At the r2SCAN level, Ga$_{3}$B$_{2}$As$_{5}$ (R3m) shows a lattice constant a of 3.764 Å, a lattice constant c of 46.56 Å, a density of 5.278 g/cm³ and a mean distance to the nearest neighbour of 2.237 Å.